Boltzmann equation in the hybrid HSE06, with Bi's mass set to 74.9 predicts that BiMg2GaN4 (Pmn21) (temperature: 300, mass of: Bi, mass: 74.9) has an off-diagonal share of the phonon thermal conductivity at room temperature in an HSE06 BTE calculation with the mass of one atomic species changed of 0.36 %, a four-phonon scattering fraction for heat-carrying phonons at room temperature (BTE, HSE06, one element's mass changed) of 2.9 %, a 50% heat accumulation mean free path Λ_50 at room temperature from the Boltzmann transport equation (HSE06, mass substitution on one element) of 274.6 nm, an a-axis phonon thermal conductivity κ_ph at room temperature from HSE06 Boltzmann transport with one element's mass artificially changed of 69.82 W m⁻¹ K⁻¹, a HSE06 phonon thermal conductivity in the b direction at room temperature from Boltzmann transport theory with one element's mass artificially altered of 47.12 W m⁻¹ K⁻¹ and a HSE06 phonon thermal conductivity in the c direction at room temperature from the Boltzmann transport equation with the mass of one atomic species changed of 58.59 W m⁻¹ K⁻¹.
Boltzmann equation in the hybrid HSE06, with Sc's mass set to 175 predicts that wolframite-type ScNbO4 (temperature: 300, mass of: Sc, mass: 175.0) has an off-diagonal share of the phonon thermal conductivity at room temperature in an HSE06 BTE calculation with the mass of one atomic species changed of 4.97 %, a four-phonon scattering fraction for heat-carrying phonons at room temperature (BTE, HSE06, one element's mass changed) of 4.5 %, a 50% heat accumulation mean free path Λ_50 at room temperature from the Boltzmann transport equation (HSE06, mass substitution on one element) of 32.5 nm, an a-axis phonon thermal conductivity κ_ph at room temperature from HSE06 Boltzmann transport with one element's mass artificially changed of 7.72 W m⁻¹ K⁻¹, a HSE06 phonon thermal conductivity in the b direction at room temperature from Boltzmann transport theory with one element's mass artificially altered of 4.64 W m⁻¹ K⁻¹ and a HSE06 phonon thermal conductivity in the c direction at room temperature from the Boltzmann transport equation with the mass of one atomic species changed of 9.48 W m⁻¹ K⁻¹.